Calculated properties

- substrate-free ZrO₂ film with a thickness of 8 cation layers, cut parallel to the (110) plane of the polar Pca21 crystal, polar axis: c, adsorbed H₂O: 1 per face, cell area: 37 Å²: PBEsol on r2SCAN+rVV10 geometries (remark: the same calculation in r2SCAN+rVV10 missed its lab check) surface energy (mean of both faces, relative to the crystal and free H2O at 0 K) 0.7 J/m2, energy change from the bare film (per H2O taken up, negative if favorable) -1.923 eV